First-principles data

Within transition-state theory on r2SCAN+rVV10, the reaction O-H* + HfCp(NMe2)3 → O-Hf(C5H5)(NMe2)2* + HNMe2 (HfCp(NMe2)3 = (cyclopentadienyl)tris(dimethylamido)hafnium) at a full inhibitor layer of HCOOH (bound by HCOOH + OH* → CHO2* + H2O; 6.7 per nm²), less one molecule per cell, on amorphous HfO2 with 6.7 OH per 100 Å² of surface (A = 1.19 nm², P = 10 Pa) (remark: not checked against measurements; a lower path may exist; a surface atom is drawn up, over an unknown barrier; from a constrained structure, not a true saddle; one patch of a glass that a learned potential made; other bonds change too; the top may be a constrained point on the way into the layer; with estimated vibrations) is found to have a log10 of the prefactor of the reaction from the adsorbed state in s⁻¹ (250 °C) of 8.1 and a log10 of the rate constant of the reaction from the adsorbed state in s⁻¹ (250 °C) of -12.1.
Within transition-state theory on r2SCAN+rVV10, the reaction MoO2Cl2 → MoO2Cl* + Cl* at a full inhibitor layer of butylphosphonic acid (bound by BuPO3H2 → PC4H10O3* + ½ H2; 5.6 per nm²), less one molecule per cell, on pristine TiN(100) (A = 1.78 nm², P = 10 Pa) (remark: not checked against measurements; the adsorbed precursor is ionized, so this holds only at about one per cell; with estimated vibrations) is found to have a log10 of the prefactor of the reaction from the adsorbed state in s⁻¹ (400 °C) of 10.5 and a log10 of the rate constant of the reaction from the adsorbed state in s⁻¹ (400 °C) of 4.2.
Within transition-state theory on r2SCAN+rVV10, the reaction O-[C3H9Si]* + MoO2Cl2 → O-MoOCl2(O[C3H9Si])* at a full inhibitor layer of (dimethylamino)trimethylsilane (bound by SiMe3(NMe2) + H* → SiC3H9* + C2H7N; 2.5 per nm²), less one molecule per cell, on α-cristobalite SiO2(101) with 4.9 single silanols per nm² (1.63 nm² cell, gas at 10 Pa) (remark: not checked against measurements; with estimated vibrations) is found to have a log10 of the prefactor of the reaction from the adsorbed state in s⁻¹ (400 °C) of 13.2 and a log10 of the rate constant of the reaction from the adsorbed state in s⁻¹ (400 °C) of -2.9.
The reaction MoCl5 → MoCl5* (between the inhibitors) at a full inhibitor layer of butanethiol (bound by BuSH → C4H9S* + ½ H2; 6.1 per nm²), less one molecule per cell, on pristine Cu(111) (A = 1.48 nm², P = 10 Pa) was studied in transition-state theory on r2SCAN+rVV10 (remark: not checked against measurements; each molecule is taken to wait as the bound ion; from a constrained structure, not a true saddle; the adsorbed precursor is ionized, so this holds only at about one per cell; the top may be a constrained point on the way into the layer; with estimated vibrations), where its log10 of the prefactor of the reaction from the adsorbed state in s⁻¹ (400 °C) equals 12.2 and its log10 of the rate constant of the reaction from the adsorbed state in s⁻¹ (400 °C) equals 9.9.
Within transition-state theory on r2SCAN+rVV10, the reaction [C11H19O2]* + HfCl4 → Cl* + [C11H19O2]HfCl3 at a full inhibitor layer of 2,2,6,6-tetramethyl-3,5-heptanedione (enol) (bound by Hthd + NH2* → C11H19O2* + NH3; 1.7 per nm²) on amorphous Si3N4 with 4.3×10¹⁴ cm⁻² NH2 and 4.3×10¹⁴ cm⁻² NH (A = 1.16 nm², P = 10 Pa) (remark: not checked against measurements; from a constrained structure, not a true saddle; its edge-sharing tetrahedra may be unusually reactive; one patch of a glass that a learned potential made; the slab has a lower form; with estimated vibrations) is found to have a log10 of the prefactor of the reaction from the adsorbed state in s⁻¹ (250 °C) of 10.8 and a log10 of the rate constant of the reaction from the adsorbed state in s⁻¹ (250 °C) of -18.3.
The reaction O-[C3H9Si]* + MoO2Cl2 → O-MoOCl2(O[C3H9Si])* at a full inhibitor layer of hexamethyldisilazane (bound by SiMe3(NHSiMe3) + H* → SiC3H9* + SiC3H11N; 2.7 per nm²) on amorphous Al2O3 with 7.2 OH per 100 Å² of surface (A = 1.11 nm², P = 10 Pa) was studied in transition-state theory on r2SCAN+rVV10 (remark: not checked against measurements; one patch of a glass that a learned potential made; the slab has a lower form; with estimated vibrations), where its log10 of the prefactor of the reaction from the adsorbed state in s⁻¹ (400 °C) equals 13.2 and its log10 of the rate constant of the reaction from the adsorbed state in s⁻¹ (400 °C) equals 2.0.
The reaction MoO2Cl2 → MoOCl2* + O* at a full inhibitor layer of ethanol (bound by EtOH → C2H5O* + ½ H2; 5.9 per nm²) on pristine Mo(110) (A = 1.54 nm², P = 10 Pa) was studied in transition-state theory on r2SCAN+rVV10 (remark: not checked against measurements; from a constrained structure, not a true saddle; the adsorbed precursor is ionized, so this holds only at about one per cell; the inhibitors move aside, over an unknown barrier; the rate leaves out the wait in a deeper state, so may be far too fast; the top may be a constrained point on the way into the layer; with estimated vibrations), where its log10 of the prefactor of the reaction from the adsorbed state in s⁻¹ (400 °C) equals 12.2 and its log10 of the rate constant of the reaction from the adsorbed state in s⁻¹ (400 °C) equals 9.5.
The reaction Ru(tmm)(CO)3 → Ru(tmm)(CO)2* + CO* (Ru(tmm)(CO)3 = tricarbonyl(trimethylenemethane)ruthenium) at a full inhibitor layer of pyridine (bound by pyridine → pyridine*; 2.5 per nm²) on pristine Ru(0001) (A = 1.57 nm², P = 10 Pa) was studied in transition-state theory on r2SCAN+rVV10 (remark: not checked against measurements; from a constrained structure, not a true saddle; the inhibitors move aside, over an unknown barrier; the top may be a constrained point on the way into the layer; with estimated vibrations), where its log10 of the prefactor of the reaction from the adsorbed state in s⁻¹ (250 °C) equals 12.1 and its log10 of the rate constant of the reaction from the adsorbed state in s⁻¹ (250 °C) equals -1.2.
The reaction AlMe2(OiPr) → AlMe(OiPr)* + Me* (AlMe2(OiPr) = isopropoxodimethylaluminium) at a full inhibitor layer of bis(dimethylamino)dimethylsilane (bound by SiMe2(NMe2)2 → SiC4H12N* + C2H6N*; 1.3 per nm²) on bare W(110) (1.48 nm² cell, gas at 10 Pa) was studied in transition-state theory on r2SCAN+rVV10 (remark: not checked against measurements; from a constrained structure, not a true saddle; the inhibitors move aside, over an unknown barrier; the top may be a constrained point on the way into the layer; with estimated vibrations), where its log10 of the prefactor of the reaction from the adsorbed state in s⁻¹ (250 °C) equals 11.2 and its log10 of the rate constant of the reaction from the adsorbed state in s⁻¹ (250 °C) equals -2.2.
Within transition-state theory on r2SCAN+rVV10, the reaction Ru(tmm)(CO)3 → Ru(tmm)(CO)2* + CO (Ru(tmm)(CO)3 = tricarbonyl(trimethylenemethane)ruthenium) at a full inhibitor layer of acetic acid (bound by AcOH + OH* → C2H3O2* + H2O; 3.9 per nm²), less one molecule per cell, on amorphous Ta2O5 with 4.7 OH per 100 Å² of surface (A = 1.27 nm², P = 10 Pa) (remark: not checked against measurements; from a constrained structure, not a true saddle; one patch of a glass that a learned potential made; the slab has a lower form; with estimated vibrations) is found to have a log10 of the prefactor of the reaction from the adsorbed state in s⁻¹ (250 °C) of 12.8 and a log10 of the rate constant of the reaction from the adsorbed state in s⁻¹ (250 °C) of -6.8.
Within transition-state theory on r2SCAN+rVV10, the reaction Ru(EtCp)* + H2 → RuH(EtCp)* + H* (with that H on an atom that held the fragment) on hydroxylated monoclinic ZrO2(-111), with 4.5 bridging OH per nm², carrying the product of O-H* + Ru(EtCp)2 → O-Ru(EtCp)* + EtCpH (A = 1.33 nm², P = 10 Pa) (remark: not checked against measurements; the precursor's own reaction is doubtful) is found to have a log10 of the prefactor of the reaction from the adsorbed state in s⁻¹ (250 °C) of 12.9 and a log10 of the rate constant of the reaction from the adsorbed state in s⁻¹ (250 °C) of 8.2.
Within transition-state theory on r2SCAN+rVV10, the reaction O-H* + HfCp(OMe)3 → O-Hf(OMe)3* + CpH (HfCp(OMe)3 = (cyclopentadienyl)trimethoxohafnium) on OH-covered wurtzite CoO(0001) (5.7 bridging OH/nm²) as a model for the native oxide on Co (A = 1.40 nm², P = 10 Pa) (remark: this method missed its lab check on sticking probabilities; includes a rearrangement of the surface; other bonds change too; with estimated vibrations) is found to have a log10 of the prefactor of the reaction from the adsorbed state in s⁻¹ (250 °C) of 14.8 and a log10 of the rate constant of the reaction from the adsorbed state in s⁻¹ (250 °C) of 9.3.
The reaction [C6H5N]H* + CoCp2 → [C6H5N]Co(C5H5)* + CpH (CoCp2 = bis(cyclopentadienyl)cobalt) at a full inhibitor layer of aniline (bound by aniline → C6H6N* + ½ H2; 2.0 per nm²), less one molecule per cell, on bare Co(0001) (1.47 nm² cell, gas at 10 Pa) was studied in transition-state theory on r2SCAN+rVV10 (remark: not checked against measurements; a structure isn't fully relaxed; from a constrained structure, not a true saddle; with estimated vibrations), where its log10 of the prefactor of the reaction from the adsorbed state in s⁻¹ (250 °C) equals 11.2 and its log10 of the rate constant of the reaction from the adsorbed state in s⁻¹ (250 °C) equals -16.6.
Within transition-state theory on r2SCAN+rVV10, the reaction RuO3(OH)* + H2 → RuHO3* + H2O on Cu2O(100) with 5.6 bridging OH per nm² (a model of copper's native oxide), carrying the product of O-H* + RuO4 → O-RuO3(OH)* (A = 1.43 nm², P = 10 Pa) (remark: not checked against measurements; a higher saddle may lie on the way; a lower path may exist; a spin crossing wasn't calculated; its electronic state is in doubt; the precursor's own reaction is doubtful; with estimated vibrations) is found to have a log10 of the prefactor of the reaction from the adsorbed state in s⁻¹ (250 °C) of 10.8 and a log10 of the rate constant of the reaction from the adsorbed state in s⁻¹ (250 °C) of -0.1.
Within transition-state theory on r2SCAN+rVV10, the reaction Hf(NMe2)4 → Hf(NMe2)3* + NMe2* (Hf(NMe2)4 = tetrakis(dimethylamido)hafnium) at a full inhibitor layer of 3-hexyne (bound by hexyne → C6H9* + ½ H2; 3.0 per nm²) on bare Pt(111) (1.67 nm² cell, gas at 10 Pa) (remark: not checked against measurements; from a constrained structure, not a true saddle; with estimated vibrations) is found to have a log10 of the prefactor of the reaction from the adsorbed state in s⁻¹ (250 °C) of 7.9 and a log10 of the rate constant of the reaction from the adsorbed state in s⁻¹ (250 °C) of -35.3.
The reaction AcOH → C2H3O2* + H* (by C-H scission; AcOH = acetic acid) on clean C54-TiSi2(001) (A = 1.57 nm², P = 10 Pa) was studied in transition-state theory on r2SCAN+rVV10 (remark: this method missed its lab check on sticking probabilities; includes a rearrangement of the surface; the slab has a lower form; with estimated vibrations), where its log10 of the prefactor of the reaction from the adsorbed state in s⁻¹ (250 °C) equals 13.0 and its log10 of the rate constant of the reaction from the adsorbed state in s⁻¹ (250 °C) equals -2.7.